DFT results

With PBEsol+DMFT, we obtain for the point defect F_{O} in LaCuO3 (R-3c, no. 167) (1 in 24) a largest persistent d-electron local moment in the paramagnet of 0.160 μ_B and a maximum short-time (τ = 0) d-shell moment of 0.951 μ_B.
With HSE06 hybrid DFT, we obtain for Ba3Zn2Ge2 (Immm, no. 71) a density of electronic states g(E) within roughly 0.4 eV on either side of the Fermi level of 0.395 states/eV per atom.
With r²SCAN-L, we obtain for TiMo3 (P21/m, no. 11) a density of electronic states g(E) within roughly 0.2 eV on either side of the Fermi level of 0.654 states/eV per atom.
Calculations on actinium oxychloride (AcOCl) (P4/nmm, no. 129) with LAK yield a calculated energy band gap of 4.9 eV.
Calculations on N substituting for O in CaOF (C2/m) (12.5% N) with HSE06 hybrid DFT yield a calculated widest DOS gap near the Fermi level EF of 2.527 eV, a calculated highest occupied to lowest unoccupied eigenvalue gap of 2.527 eV, a net spin magnetization integrated over the cell of 1 μ_B and a largest local spin magnetic moment μ_spin of 0.380 μ_B.
With HISS, we obtain for TiV7 (R-3m, no. 166) a density of electronic states g(E) within roughly 0.4 eV on either side of the Fermi level of 1.209 states/eV per atom.
Calculations on KY2MnO5 (Immm, no. 71) with HSE06 hybrid DFT yield a largest local spin magnetic moment μ_spin of 3.373 μ_B.
With HSEsol, we obtain for a (100)-oriented surface of Hf4Se (I-42d, no. 122) (16.5 Å film) a density of electronic states g(E) within roughly 0.2 eV on either side of the Fermi level of 0.405 states/eV per atom.
With r2SCAN meta-GGA, we obtain for a (001)-oriented surface of EuCoO3 perovskite (10.5 Å film) a density of electronic states g(E) within roughly 0.2 eV on either side of the Fermi level of 0.643 states/eV per atom, a spin polarization near the Fermi level of 59.46 % and a largest local spin magnetic moment μ_spin of 6.220 μ_B.
Calculations on CoGa3 (P42/mnm, no. 136) with DFT (PBEsol) yield a density of electronic states g(E) within roughly 0.4 eV on either side of the Fermi level of 0.351 states/eV per atom.
With HISS, we obtain for V3Cu (Cmmm, no. 65) a calculated energy band gap of 0.0 eV.
With r2SCAN meta-GGA, we obtain for the point defect Pt_{Mn} in MnAl6 (Cmcm, no. 63) (1 in 6) a substitution energy E_sub of -1.6 eV.